At the DFT (PBEsol) level, AsBi3Se2Te4 [Imm2] shows a formation energy from the elements of -0.03 eV/atom.